Simulation summary

Crystal & Symmetry & Case & Functional & V/N [Å3/atom] \\
\hline
monoclinic Zr2PtCo3Si2Ge2 & Pm & 2/2 superlattice & HSE06 & 14.3 \\
tetragonal GdZn2Si2 & I4/mmm & - & MACE-MPA-0 (machine-learned potential) & 17.5 \\
monoclinic HfZrInN & P2/c & 2/2 superlattice & GGA-PBEsol & 16.7 \\
rhombohedral Ca2Ir3Pb & R-3m & - & GGA-PBEsol & 19.4 \\
tetragonal NiHgGa & P42/mmc & - & SCAN+rVV10 & 16.9 \\
tetragonal Zr2Ta2FeCo & P422 & 2/2 superlattice & GGA-PBEsol & 16.3 \\
Zr2CN & P4/mmm & 1 + 1 superlattice & r²SCAN & 12.6 \\
cubic HfFeIrAl & F-43m & - & r²SCAN & 14.5 \\